PBE+U gives β-LiVAsO5 a largest spin moment on one atom of 1.036 μB.
GGA-PBE gives Ta2Ni3Ga (P6_3/mmc) a largest spin moment on one atom of 0.000 μB.
AM05 predicts that ordered Sr0.5Ca0.5RuO3 (Amm2) (uniaxial strain ∥ [001]: -0.8%) (remark: doubtful) has a largest spin moment on one atom of 0.000 μB.
GGA-PBE gives Cs3CoBr5 (I4/mcm) (-1% biaxial strain parallel to (001)) a largest spin moment on one atom of 2.373 μB, an energy relative to the unstrained cell of 0.277 meV/atom and a mean in-plane stress, positive in tension of -0.135 GPa.